Formula  Space group  System  Functional  Remark  Result
SrVF6  R-3m  -  DFT-PBEsol  -  ΔE_f -3.28 eV atom⁻¹
CoCu5  P4/mmm  -  EAM (force field)  -  Voigt–Reuss–Hill shear modulus 51.77 GPa; Young's modulus (Voigt–Reuss–Hill average) 137.5 GPa; elastic stiffness coefficient c11 230.7 GPa; elastic stiffness coefficient c12 61.42 GPa; elastic stiffness coefficient c13 113.5 GPa; elastic stiffness coefficient c33 160.8 GPa
H4FeO2Br2  C2/m  two-up, two-down spin sequence  MVS  -  total magnetic moment per atom 0.00 μB/atom
Al3BN2P2  P3m1  -  PBEsol+D3(BJ)  doubtful: it includes the strain energy of another functional's geometry  ΔE_f -0.69 eV atom⁻¹
HfNbSe2Te2  C2/m  biaxially strained by +0.5% in the (100) plane  r²SCAN+rVV10  -  DOS within ~0.2 eV of E_F 0.474 states/eV per atom; E(ε) − E(0) 0.414 meV per atom; mean biaxial stress (tension positive) 0.576 GPa
FePt2Pd6  C2/m  [001]–[010] shear strain: +4.5%  DFT-r2SCAN  -  total magnetic moment per atom 0.63 μB/atom
ScGeBiTe4  -  ultrathin sheet, isotropic in-plane strain of +3%  DFT-r2SCAN  doubtful  valence band maximum below the vacuum level 6.11 eV
Ag7Mg  Fmmm  -  DFT-PBEsol  -  V/N 16.8 Å^3/atom